{"compound": "orthorhombic Ge2AsP", "space_group": "Amm2, no. 38", "method": "BEEF-vdW", "remark": "doubtful: it includes the strain energy of another functional's geometry", "formation energy per atom [eV atom⁻¹]": 0.11}
{"compound": "hexagonal vanadium molybdenum zirconium nitride (V2MoZrN4)", "space_group": "P-6m2, no. 187", "method": "WC", "remark": "doubtful: it includes the strain energy of another functional's geometry", "formation energy per atom [eV atom⁻¹]": -1.04}
{"compound": "Y4STe5", "space_group": "C2/m", "method": "r²SCAN", "formation energy per atom [eV atom⁻¹]": -1.71}
{"compound": "cubic sodium tetrathioarsenate", "space_group": "I-43m, no. 217", "method": "LDA", "formation energy per atom [eV atom⁻¹]": -0.86}
{"compound": "tetragonal cesium rubidium calcium phosphide (CsRbCa2P2)", "space_group": "P4mm, no. 99", "method": "r2SCAN+D3(BJ)", "remark": "doubtful: it includes the strain energy of another functional's geometry", "formation energy per atom [eV atom⁻¹]": -0.99}
{"compound": "Cs3Au2Cl3IBr", "space_group": "I-4m2", "method": "r2SCAN+D4", "remark": "doubtful: it includes the strain energy of another functional's geometry", "formation energy per atom [eV atom⁻¹]": -1.31}
{"compound": "triclinic Ga7N3Sb2As2", "space_group": "P1, no. 1", "method": "SevenNet-l3i5 (machine-learned potential)", "remark": "doubtful: it relaxed to a cell whose proportions differ from the given one's by over 8%", "formation energy per atom [eV atom⁻¹]": -0.02}
{"compound": "tetragonal Zr-Mn-Pd compound ZrMnPd6", "space_group": "P4/mmm, no. 123", "method": "GGA-PBEsol", "formation energy per atom [eV atom⁻¹]": -0.53}
{"compound": "YbNiIn2", "space_group": "Cmcm", "method": "rMS-RPBEl", "remark": "doubtful: it includes the strain energy of another functional's geometry", "formation energy per atom [eV atom⁻¹]": -0.46}
{"compound": "tetragonal barium titanium lead oxide (BaTi2PbO6)", "space_group": "P4/mmm, no. 123", "method": "r²SCAN", "formation energy per atom [eV atom⁻¹]": -3.01}
{"compound": "hexagonal silicon monoselenide", "space_group": "P63mc, no. 186", "method": "MACE-MPA-0 (machine-learned potential)", "remark": "doubtful: it includes the strain energy of another functional's geometry", "formation energy per atom [eV atom⁻¹]": 0.24}
{"compound": "trigonal Co-Ni-Al compound CoNi2Al3", "space_group": "P-3m1, no. 164", "method": "RPA@r2SCAN", "formation energy per atom [eV atom⁻¹]": -0.55}
{"compound": "tetragonal SrCu2SiS4", "space_group": "I-42m, no. 121", "method": "r²SCAN", "formation energy per atom [eV atom⁻¹]": -1.05}
{"compound": "trigonal GaAl3AsSb3", "space_group": "P3m1, no. 156", "method": "SCAN", "formation energy per atom [eV atom⁻¹]": -0.22}
{"compound": "orthorhombic Ag-Tl compound Ag2Tl", "space_group": "Cmcm, no. 63", "method": "PET-OMAD-S (machine-learned potential)", "formation energy per atom [eV atom⁻¹]": 0.09}
{"compound": "K3AlF6", "space_group": "I4/m", "method": "RPA@r2SCAN", "formation energy per atom [eV atom⁻¹]": -3.42, "experimental value": "K3AlF6 (I41/a): formation enthalpy = -3358.1 kJ/mol, or -3.4804 eV/atom"}